GaSe with Cd impurities at 10^17.7 cm⁻³, grown at 900 °C under conditions corresponding to 1 on a scale from anion-poor (0) to anion-rich (1) by HSE06 defect and phase energies in mass-action equilibrium → supersaturation 0.125 eV
lithium-doped ZnTe containing 20 mol% MgTe, with a dopant concentration of 10^18 cm⁻³, after growth in 10^−1 bar of hydrogen at 800 °C and anion share 1 followed by annealing at 500 °C by HSE (33% exact exchange) defect and phase energies in mass action → supersaturation -0.560 eV
magnesium-doped GaP with a dopant concentration of 10^17.35 cm⁻³, annealed at 550 °C after growth at 900 °C, an anion share of 0.4 and a hydrogen partial pressure of 10^−1 bar by HSE (33% exact exchange) defect and phase energies in mass action → supersaturation -0.278 eV
ZnTe, doped with 10^16 cm⁻³ Li, grown at 560 °C with anion share 1 and 10^−1 bar of hydrogen, annealed at 500 °C by HSE (33% exact exchange) defect and phase energies in mass action → supersaturation -0.831 eV
GaAs with Zn impurities at 10^18.5 cm⁻³, grown at 850 °C under conditions corresponding to 0 on a scale from anion-poor (0) to anion-rich (1) by HSE (33% exact exchange) defect and phase energies in mass action → supersaturation -0.309 eV
InSe with a GaSe content of 20% and cadmium doping of 10^16.6 cm⁻³, for a growth temperature of 500 °C and an anion share of 1 by HSE06 defect energies in mass action → supersaturation 0.194 eV
CuAlO2 with Mg and Ag doping levels of 10^15.7 and 10^16 cm⁻³ (growth conditions: 688 °C, anion share 0.2, copper share 0.9) by VASP (PBEsol with hybrid band edges) → supersaturation -0.636 eV
CuScO2, doped with 10^17.43 cm⁻³ Mg, grown at 490 °C with anion share 1 and copper share 1 by HSE06 defect energies in mass-action equilibrium → supersaturation -0.255 eV
CuAlO2, doped with 10^17.5 cm⁻³ Mg, grown at 1100 °C with anion share 0.5 and copper share 1 by VASP (PBEsol with hybrid band edges) → supersaturation -1.14 eV
sodium-doped ZnS containing 15 mol% ZnSe, with a dopant concentration of 10^16.4 cm⁻³, after growth in 10^−1 bar of hydrogen at 1000 °C and anion share 1 followed by annealing at 500 °C by HSE (33% exact exchange) defect and phase energies in mass action (remark: hydrogen from H2 or its compound with the anion, whichever gives it the lower chemical potential) → supersaturation -0.161 eV
zinc-doped GaAs containing 20 mol% GaP, with a dopant concentration of 10^19.3 cm⁻³, after growth in 10^−1 bar of hydrogen at 1000 °C and anion share 0.57 followed by annealing at 550 °C by VASP (PBEsol with hybrid band edges) → supersaturation -0.458 eV
arsenic-doped ZnTe with a dopant concentration of 10^18.06 cm⁻³, annealed at 500 °C after growth at 1000 °C, an anion share of 0.48 and a hydrogen partial pressure of 10^−1 bar by HSE (33% exact exchange) defect and phase energies in mass action → supersaturation -0.705 eV